Simulation summary

Calculations on an O atom (bonded to 3 In; 2.73 Å from the defect) at interstitial H (charge +1; as a hydroxyl; nearest metals Ga at 2.3 Å, In at 2.7 Å, In at 2.8 Å, Ga at 2.8 Å and In at 3.0 Å) in InGaZnO4 in the amorphous phase with LAK on r2SCAN geometries (remark: such values missed their lab check; a learned potential made the glass) yield a ¹⁷O C_Q of 4.82 MHz.